Calculated properties

Within DFT-r2SCAN, brannerite-type CdV₂O₆ is found to have a total (electronic + ionic) dielectric constant of 19.3.

Na₂SO₄ [I4̄] was studied in DFT-r2SCAN, where its total (electronic + ionic) dielectric constant equals 6.7. When Na2SO4 (Fddd) is measured, the static permittivity is 7.9 (298 K).

LaB3O6 [C2/c] was studied in r2SCAN+rVV10, where its total (electronic + ionic) dielectric constant equals 8.7.

yttrium scandium vanadium oxide (YScV₂O₈) [I4̄m2] was studied in DFT-r2SCAN, where its total (electronic + ionic) dielectric constant equals 16.1.